monoclinic zirconia, Ti-on-Zr substitution (Ti_Zr), charge -1, spin 1/2, about C1 symmetry, nucleus: Zr with 7 O at 2.06 to 2.29 Å, 3.43 Å from the atom with the most spin
functional: PBEsol on HSE06 geometries
Voronoi atomic spin population ρ: 0.009 electrons